compound	symmetry	case	theory	remark	result	measured
Al2 As5 Ga2 In2 Sb1	C2, No. 5	-	PBEsol	-	average distance from Sb to its 4 nearest neighbors 2.625 Å; average distance from As to its 4 nearest neighbors 2.537 Å	-
Al2 Bi1 O6 Sc1	R3, No. 146	neutral interstitial lithium atom, 40 atoms per supercell	PBE	doubtful: the moment doesn't fit the electron count, so bands are partly filled on this k-mesh	net spin magnetic moment per cell 0.596 Bohr magnetons; max. atomic spin moment ms 0.079 Bohr magnetons	-
Mg1 O6 Si2 Zn1	R3, No. 146	antimony-for-silicon substitution (site 1 of 2), 1 of 8 replaced	r²SCAN	-	substitutional energy 7.08 eV	-
(100) Hf1 N1 Zr1 surface	Pmn2_1, No. 31	6.6 Å thick layer	PBE	-	density of states N(E) averaged over approximately EF ± 0.2 eV 0.924 states/eV per atom	-
Nb5Te4	I4/m	(001) surface, 7.3 Å film	PBEsol	-	density of states N(E) averaged over approximately EF ± 0.2 eV 0.619 states/eV per atom	-
Ge3 Sn1	P3m1, No. 156	-	GFN1-xTB (tight binding)	-	mean atomic volume 26.1 A^3/atom	-
Ba1 O6 Pb1 Ti2	Amm2, No. 38	-	PBEsol	-	calculated band gap Eg 2.20 eV	-
Li2HfF6	P-31m	neutral Hf interstitial, 27-atom cell	PBE	-	displacement d_max of the most displaced host atom 3.676 Å	-
Cd3 Se1 Te2	C2, No. 5	neutral interstitial copper atom, 24 atoms per supercell	r²SCAN	-	density of states N(E) averaged over approximately EF ± 0.4 eV 0.160 states/eV per atom	-
MoSi2-type Au2Al	I4/mmm	(001) surface, 8.8 Å film	PBEsol	-	density of states N(E) averaged over approximately EF ± 0.2 eV 0.312 states/eV per atom	-
(11-20) C2 Pb1 Si1 surface	R3m, No. 160	6.8 Å thick layer	HSE06@PBE	doubtful: the step to a band edge, which was taken from another method's bands, may not hold here	electron affinity 3.58 eV	-
(11-20) Ga1 Se1 surface	P6_3/mmc, No. 194	3.8 Å thick layer	AM05	doubtful: it includes the strain energy of another functional's geometry	surface energy σ 0.23 J m-2	-
O2 Sn1	P3_121, No. 152	gallium-for-tin substitution, with 11.1% gallium	HSE06	-	calculated largest eigenvalue gap in the neighborhood of the Fermi level 2.444 eV; calculated energy gap between occupied and unoccupied states 0.589 eV; net spin magnetic moment per cell 1 Bohr magnetons; max. atomic spin moment ms 0.317 Bohr magnetons	undoped O2 Sn1 (P42/mnm): band gap 3.47 eV (298 K)
Cd3 S2 Se1	P3m1, No. 156	gallium-for-cadmium substitution (site 5 of 6), 1 of 18 replaced	PBE	-	substitutional energy 0.68 eV	-
C3 Hf2 Zr1	P-3m1, No. 164	-	PBE	-	E_f -0.97 eV atom⁻¹	-
zinc-blende AlP	F-43m	neutral Al vacancy, 54-atom cell	LDA	doubtful: the moment doesn't fit the electron count, so bands are partly filled on this k-mesh	net spin magnetic moment per cell 1.25 Bohr magnetons; max. atomic spin moment ms 0.211 Bohr magnetons	-